KAuBr3, (100) film, about 11 Å thick (on the ordered crystal's own axes), with Cl for the outermost Br by DFT-PBEsol -> CBM depth below vacuum 4.99 eV
trigonal MgYAu2Zn2 (P-3m1, #164) by DFT-r2SCAN -> a 4.461 angstrom, unit cell dimension c 6.581 angstrom